{"compound": "wurtzite AlN", "system": "aluminum-site palladium (Pd_{Al}), charge -1, spin 1, about Cs symmetry, nucleus: Al with 4 N at 1.81 to 1.90 Å, 3.16 Å from the atom with the most spin, mean of 2 alike", "method": "r2SCAN on HSE06 geometries", "remark": "the isotropic part lacks core polarization", "isotropic hyperfine parameter a for ²⁷Al [MHz]": 2.25, "²⁷Al anisotropic hyperfine constant b (A∥ = a + 2b) [MHz]": 0.60}
{"compound": "α-Al2O3", "space_group": "R-3c, #167", "system": "rhodium in an interstitial position (Rh_{i}), charge +2, spin 1/2, about Ci symmetry, nucleus: Al with 6 O at 1.82 to 1.99 Å, 3.73 Å from the atom with the most spin, mean of 2 alike", "method": "r2SCAN on HSE06 geometries", "remark": "the isotropic part lacks core polarization", "isotropic hyperfine parameter a for ²⁷Al [MHz]": 7.99, "²⁷Al anisotropic hyperfine constant b (A∥ = a + 2b) [MHz]": 1.15}